Simulation summary

formula	system	theory	remark	mean energy of the minority-spin Mo d level in the conduction band (above the valence band edge) [eV]	bottom of the minority-spin Mo d level in the conduction band (above the valence band edge) [eV]	top of the minority-spin Mo d level in the conduction band (above the valence band edge) [eV]	occupation of the minority-spin Mo d state in the CB [%]	share on Mo of the minority-spin Mo d level in the conduction band [%]
β-Ga2O3 (C2/m) with Mo on 1.67% of the Ga sites (6.3×10²⁰ cm⁻³)	periodic array of neutral dopants, site beside 6 O, at the undoped r2SCAN lattice, no spin-orbit coupling	r2SCAN	not checked against measurements	5.47	5.14	5.72	0.0	60